[DFT-HSE06] oxygen vacancy near the Al2O3/Al0.25Ga0.75N(0001) interface, 1.1 Å into the amorphous Al2O3 from interface 2, the N face, (000-1), of Al0.25Ga0.75N against Al2O3, at a site bonded to 3 Al (remark: one site in one model; shallow levels aren't counted; a nearby site is lower; a lower state of another sort isn't counted; the defect moves or rebonds away from this site; a lower structure may be missing): energetically favoured charge state with EF at the top of the Al0.25Ga0.75N valence band = 2 e, stable defect charge state at EF = EC of Al0.25Ga0.75N = 0.00 e
[TASK] a Ga dangling bond (backed by three N) near the interface of Si3N4 on the polar faces of Al0.25Ga0.75N, 0.6 Å into the Al0.25Ga0.75N from interface 1, the metal face, (0001), of Al0.25Ga0.75N against Si3N4 (remark: one site in one model; shallow levels aren't counted; the defect moves or rebonds away from this site): energetically favoured charge state with EF at the top of the Al0.25Ga0.75N valence band = 1 e, stable defect charge state at EF = EC of Al0.25Ga0.75N = -1 e
[DFT-HSE06] threefold-coordinated Ga atom with one dangling bond and three N neighbours, near the interface between SiO2 and the polar faces of Al0.25Ga0.75N, 0.5 Å into the Al0.25Ga0.75N from interface 1, the metal face, (0001), of Al0.25Ga0.75N against SiO2 (remark: one site in one model; shallow levels aren't counted): energetically favoured charge state with EF at the top of the Al0.25Ga0.75N valence band = 1 e, stable defect charge state at EF = EC of Al0.25Ga0.75N = -1 e